Simulation summary

tetragonal Ti-Au-Ag compound Ti4AuAg [P4/mmm, tetragonal] by DFT-r2SCAN (remark: without LO-TO splitting) → highest-frequency Γ mode without LO–TO splitting 300 cm^-1
orthorhombic Hg3ZnSeSTe2 [Amm2, orthorhombic] by DFT (LDA) → Hill-averaged shear modulus G_H 16.07 GPa, VRH Young's modulus 43.95 GPa, highest Γ-point phonon frequency of the simulation cell 250.3 cm^-1, energy relative to the composition-weighted average of Hg3ZnSe2Te2 and Hg3ZnS2Te2 in their Amm2 forms -3.360 meV per atom, Hill-averaged Poisson ratio 0.367, polycrystalline longitudinal elastic wave velocity v_l 3.182 km/s
trigonal Hf2SSeTe2 [P3m1, trigonal] by rVV10 → lowest optical phonon frequency at Γ (imaginary shown as negative) 13.86 cm^-1
Ti2AlC MAX phase [P63/mmc, hexagonal] by DFT-r2SCAN → intrinsic resistivity at 300 K 11.1 micro-ohm cm; vs experimental value: resistivity = 23 μΩ cm (300 K)